First-principles data

| compound | system | method | remark | surface segregation energy from a substitutional site in bulk Mo, solute at its most stable site on either fracture surface (negative if bound) [eV] |
|---|---|---|---|---|
| calcium at the [1-10] tilt Σ3 (112) symmetric coincidence-site-lattice grain boundary in BCC Mo | solute concentration at the boundary of 1 atom/0.73 nm² | r2SCAN meta-GGA | not checked against measurements | -4.17 |